r²SCAN+rVV10 predicts that cubic CdSe(100)/cubic ZnCr$_{2}$O$_{4}$(100), fit 2 has a minimum distance across the interface d$_{min}$ of 2.31 angstrom and a dipole-induced potential shift at the interface of 0.373 eV. r²SCAN+rVV10 gives cubic NiAl(110)/monoclinic ZrSe$_{3}$(001) a minimum distance across the interface d$_{min}$ of 2.43 angstrom and a dipole-induced potential shift at the interface of -0.0242 eV. r²SCAN+rVV10 predicts that orthorhombic W$_{2}$C(101)/orthorhombic PbZrO$_{3}$(011) has a minimum distance across the interface d$_{min}$ of 1.91 angstrom and a dipole-induced potential shift at the interface of -0.0800 eV. r²SCAN+rVV10 gives P-6m2 NbN(10-12) on Pmn21 AgCd2GaS4(100) a minimum distance across the interface d$_{min}$ of 2.42 angstrom and a dipole-induced potential shift at the interface of -0.761 eV. r²SCAN+rVV10 predicts that Fm-3m Ir(110) on I4/m Ga2Te5(101) has a minimum distance across the interface d$_{min}$ of 2.52 angstrom and a dipole-induced potential shift at the interface of 0.0968 eV. r²SCAN+rVV10 gives cubic Ni(110)/monoclinic HfS$_{3}$(001) a minimum distance across the interface d$_{min}$ of 2.18 angstrom and a dipole-induced potential shift at the interface of -0.443 eV. r²SCAN+rVV10 gives orthorhombic ScGe$_{2}$(001)/cubic GaN(110) a minimum distance across the interface d$_{min}$ of 1.95 angstrom and a dipole-induced potential shift at the interface of -0.163 eV. r²SCAN+rVV10 predicts that orthorhombic FeAl$_{6}$(001)/cubic InP(110) has a minimum distance across the interface d$_{min}$ of 2.31 angstrom and a dipole-induced potential shift at the interface of -0.173 eV. r²SCAN+rVV10 gives orthorhombic Mo$_{2}$C(010)/rhombohedral Al$_{2}$O$_{3}$(01-12) a minimum distance across the interface d$_{min}$ of 2.13 angstrom and a dipole-induced potential shift at the interface of 0.376 eV. r²SCAN+rVV10 gives I41/amd Sn(100) on R-3m SrNiF6(11-20) a minimum distance across the interface d$_{min}$ of 2.03 angstrom and a dipole-induced potential shift at the interface of -3.43 eV. r²SCAN+rVV10 gives cubic Ag(100)/tetragonal BiOF(001) a minimum distance across the interface d$_{min}$ of 2.42 angstrom and a dipole-induced potential shift at the interface of 0.462 eV. r²SCAN+rVV10 gives orthorhombic CrB(010)/cubic AlSb(100) a minimum distance across the interface d$_{min}$ of 2.21 angstrom and a dipole-induced potential shift at the interface of -0.713 eV. r²SCAN+rVV10 predicts that cubic TiN(100)/tetragonal SnF$_{4}$(001) has a minimum distance across the interface d$_{min}$ of 2.03 angstrom and a dipole-induced potential shift at the interface of -4.24 eV. r²SCAN+rVV10 predicts that cubic Au(110)/rhombohedral RbLuS$_{2}$(10-14), fit 2 has a minimum distance across the interface d$_{min}$ of 2.43 angstrom and a dipole-induced potential shift at the interface of 2.00 eV. r²SCAN+rVV10 gives cubic Xe(111)/cubic Si(111), fit 2 a minimum distance across the interface d$_{min}$ of 3.74 angstrom. r²SCAN+rVV10 predicts that hexagonal TaB$_{2}$(10-12)/cubic BP(110) has a minimum distance across the interface d$_{min}$ of 1.88 angstrom and a dipole-induced potential shift at the interface of -1.15 eV.